Computed values

Formula & Symmetry & Functional & Result \\
\hline
Hf2Cu & #12 & r2SCAN meta-GGA & first-neighbor distance r(Cu–Cu) 2.47 Å; Hf–Cu nearest-neighbor distance 2.64 Å \\
Sn5Te4S & #139 & r2SCAN+rVV10 & Sn–S nearest-neighbor distance 2.86 Å; Sn–Te nearest-neighbor distance 3.09 Å \\
La3Pd2Au9 & #71 & r2SCAN meta-GGA & first-neighbor distance r(Au–Au) 2.72 Å; Pd–Au nearest-neighbor distance 2.84 Å; La–Pd nearest-neighbor distance 3.04 Å; La–Au nearest-neighbor distance 3.19 Å \\
Y3Ni2Cu9 & #71 & r2SCAN meta-GGA & first-neighbor distance r(Cu–Cu) 2.40 Å; Ni–Cu nearest-neighbor distance 2.48 Å; Y–Cu nearest-neighbor distance 2.80 Å; Y–Ni nearest-neighbor distance 2.84 Å \\
Cs3SrAs2O6 & #164 & r2SCAN meta-GGA & As–O nearest-neighbor distance 1.73 Å; Sr–O nearest-neighbor distance 2.51 Å; Cs–O nearest-neighbor distance 3.17 Å \\
Rb2Zn3Se4 & #72 & r2SCAN+rVV10 & Zn–Se nearest-neighbor distance 2.44 Å; Rb–Se nearest-neighbor distance 3.51 Å \\
CaBiO2F & #11 & r2SCAN meta-GGA & Bi–O nearest-neighbor distance 2.05 Å; Ca–F nearest-neighbor distance 2.29 Å \\
FeI3Br4 & Imm2 & r2SCAN+U+rVV10 & Fe–Br nearest-neighbor distance 2.31 Å; first-neighbor distance r(I–I) 2.76 Å \\
CaPtZnAl2 & #107 & r2SCAN meta-GGA & Pt–Al nearest-neighbor distance 2.49 Å; Pt–Zn nearest-neighbor distance 2.53 Å; Ca–Zn nearest-neighbor distance 3.16 Å \\
CaAg2As2 & #139 & r2SCAN meta-GGA & first-neighbor distance r(As–As) 2.54 Å; Ag–As nearest-neighbor distance 2.71 Å; Ca–As nearest-neighbor distance 3.24 Å \\
NaPbGaF6 & #149 & r2SCAN meta-GGA & Ga–F nearest-neighbor distance 1.90 Å; Na–F nearest-neighbor distance 2.24 Å; Pb–F nearest-neighbor distance 2.48 Å \\
Sr2Pt2Al3 & #12 & r2SCAN meta-GGA & Pt–Al nearest-neighbor distance 2.56 Å; Sr–Pt nearest-neighbor distance 3.13 Å \\
Cu9O2(SeO3)4Cl6 & P1 & r2SCAN+U & Se–O nearest-neighbor distance 1.70 Å; Cu–O nearest-neighbor distance 1.89 Å; Cu–Cl nearest-neighbor distance 2.22 Å \\
MgZn2Ga3 & #166 & r2SCAN meta-GGA & first-neighbor distance r(Ga–Ga) 2.69 Å; first-neighbor distance r(Zn–Zn) 2.71 Å; Mg–Ga nearest-neighbor distance 2.91 Å \\
BaSi2TeO8 & #12 & r2SCAN meta-GGA & Si–O nearest-neighbor distance 1.57 Å; Te–O nearest-neighbor distance 1.88 Å; Ba–O nearest-neighbor distance 2.74 Å \\
Fr2UF7 & #15 & r2SCAN+U & U–F nearest-neighbor distance 2.15 Å; Fr–F nearest-neighbor distance 3.05 Å \\
Zr3Ir2PdIn2Al & #38 & r2SCAN meta-GGA & Pd–Al nearest-neighbor distance 2.51 Å; Ir–Al nearest-neighbor distance 2.68 Å; Pd–In nearest-neighbor distance 2.71 Å; Zr–Ir nearest-neighbor distance 2.74 Å \\
AgInS2 & #31 & r2SCAN+rVV10 & In–S nearest-neighbor distance 2.37 Å; Ag–S nearest-neighbor distance 2.49 Å \\
Hf2Ti3TaN6 & #12 & r2SCAN meta-GGA & Ti–N nearest-neighbor distance 2.13 Å; Hf–N nearest-neighbor distance 2.21 Å; Ta–N nearest-neighbor distance 2.21 Å \\
(NH4)3(HSO4)(SO4) & C2 & r2SCAN+rVV10 & N–H nearest-neighbor distance 1.02 Å; H–O nearest-neighbor distance 1.04 Å; S–O nearest-neighbor distance 1.45 Å \\
TiMoAl2 & P4/mmm & r2SCAN meta-GGA & first-neighbor distance r(Al–Al) 2.71 Å; Ti–Mo nearest-neighbor distance 2.71 Å \\
Sc6RuPd5 & #65 & r2SCAN meta-GGA & Sc–Ru nearest-neighbor distance 2.79 Å; Sc–Pd nearest-neighbor distance 2.81 Å \\
Tl2NpO2F4 & #12 & r2SCAN meta-GGA & Np–O nearest-neighbor distance 1.79 Å; Np–F nearest-neighbor distance 2.18 Å; Tl–F nearest-neighbor distance 2.73 Å \\
Ba15Sr4Ca & P4/mmm & r2SCAN meta-GGA & first-neighbor distance r(Ba–Ba) 4.26 Å; Ba–Ca nearest-neighbor distance 4.26 Å; Ba–Sr nearest-neighbor distance 4.32 Å \\
LiUI4Br2 & C2/m & r2SCAN+rVV10 & Li–Br nearest-neighbor distance 2.68 Å; U–Br nearest-neighbor distance 2.70 Å; U–I nearest-neighbor distance 2.92 Å \\
C14H12InN5O8 & #41 & r2SCAN+rVV10 & N–H nearest-neighbor distance 1.03 Å; C–H nearest-neighbor distance 1.08 Å; C–O nearest-neighbor distance 1.23 Å; first-neighbor distance r(N–N) 1.31 Å; C–N nearest-neighbor distance 1.33 Å; In–O nearest-neighbor distance 2.12 Å \\
Zr6GeSb2 & P-62m & r2SCAN meta-GGA & Zr–Ge nearest-neighbor distance 2.71 Å; Zr–Sb nearest-neighbor distance 2.92 Å \\
Nb5Ga2Sn & #69 & r2SCAN meta-GGA & first-neighbor distance r(Nb–Nb) 2.49 Å; first-neighbor distance r(Ga–Ga) 2.55 Å; Nb–Ga nearest-neighbor distance 2.69 Å; Nb–Sn nearest-neighbor distance 2.85 Å \\
RbTlCdBr6 & #149 & r2SCAN+rVV10 & Cd–Br nearest-neighbor distance 2.77 Å; Tl–Br nearest-neighbor distance 2.77 Å; Rb–Br nearest-neighbor distance 3.36 Å \\
Zr3AuC & #63 & r2SCAN meta-GGA & Zr–C nearest-neighbor distance 2.30 Å; Zr–Au nearest-neighbor distance 2.87 Å \\
FeRuP & #129 & r2SCAN meta-GGA & Ru–P nearest-neighbor distance 2.26 Å; Fe–P nearest-neighbor distance 2.40 Å \\
LaAgGa3 & #107 & r2SCAN meta-GGA & Ag–Ga nearest-neighbor distance 2.53 Å; La–Ga nearest-neighbor distance 3.26 Å \\